Simulation summary

Q: What does a collision-limit estimate on r²SCAN-D4//PBE0-D3(BJ) give for the gas-phase reaction InH2(SiMe3) → InH2 + SiMe3 (remark: not checked against measurements)?
A: The upper-bound log10 k(p→∞) at 200 °C, with k in s⁻¹ is -9.1, the upper-bound log10 k(p→∞) at 300 °C, with k in s⁻¹ is -4.5 and the upper-bound log10 k(p→∞) at 400 °C, with k in s⁻¹ is -1.3.

Task: estimate the HSE06 on r²SCAN+rVV10 geometries result for the P21/c monoclinic phase of Hf₀.₅Zr₀.₅O₂ with Ti dopants occupying 6.25% of cation sites (polar-phase (111) in-plane lattice, ε_∥ = 0%, this phase in its lowest-energy epitaxial orientation, single quasirandom Hf₁₅Zr₁₅Ti₂O₆₄ supercell) (remark: not checked against measurements; the monoclinic phase is strongly distorted).
Answer: calculated band gap E_g (counting any defect levels) 5.0 eV